Computed values

Compound & Symmetry & Method & Result \\
\hline
RbSr2Nb3O10 & P4/mmm & r2SCAN shifted to the HSE06 gap & ordinary-ray index of refraction at a wavelength of 589 nm 2.06; n_c(589 nm) 2.10 \\
tetragonal ScRh2Sn & P4/mmm & r2SCAN & ⟨V_Bader⟩(Sc) 9.8 Å3; ⟨V_Bader⟩(Rh) 19.4 Å3; ⟨V_Bader⟩(Sn) 17.3 Å3 \\
monoclinic Pb2(C2O4)Cl2 & C2/m & r2SCAN & cell volume per atom 16.5 A^3/atom \\
monoclinic CaZn11Ge & C2/m & r2SCAN & cell volume per atom 15.8 A^3/atom \\
rhombohedral Y6MoO12 & R-3 & r2SCAN & effective mass of conduction electrons within the a–b plane 17 m0; conduction-band effective mass along c 4.5 m0 \\
rhombohedral Ca3GaN3 & R3m & r2SCAN shifted to the HSE06 gap & long-wavelength refractive index 2.25; electronic dielectric constant 5.07; refractive index at 589 nm 2.39; long-wavelength refractive-index anisotropy 0.188; birefringence (λ = 589 nm) 0.250; direct absorption edge (α = 1 μm⁻¹) 2.70 eV \\
BaSrAsCl & R3m & r2SCAN+rVV10 & effective mass of conduction electrons within the a–b plane 0.48 m0; conduction-band effective mass along c 0.45 m0 \\
orthorhombic CaAgGa4 & Cmcm & r2SCAN & electric field gradient V_zz at Ca 1.15 ×10²¹ V/m²; η of the EFG at Ca 0.04; unsigned quadrupole coupling constant (QCC) of Ca 1.14 MHz; highest ν_NQR(Ca) 0.243 MHz; electric field gradient V_zz at Ag -1.57 ×10²¹ V/m²; η of the EFG at Ag 0.05 \\
SbOCl & P21/c & r2SCAN & computed direct band gap 3.62 eV; bandgap calculated with spin–orbit coupling (SOC) 3.49 eV \\
monoclinic Yb2OS2 & P2_1/c & r2SCAN & cell volume per atom 18.6 A^3/atom \\
tetragonal Nb8Pt & I4/mmm & r2SCAN & bandgap calculated with spin–orbit coupling (SOC) 0.00 eV \\
trigonal Sr6RhAg & P-31c & r2SCAN & electric field gradient V_zz at Sr -5.39 ×10²¹ V/m²; η of the EFG at Sr 0.22; unsigned quadrupole coupling constant (QCC) of Sr 39.8 MHz; highest ν_NQR(Sr) 6.60 MHz; electric field gradient V_zz at Rh 0.67 ×10²¹ V/m²; η of the EFG at Rh 0.00 \\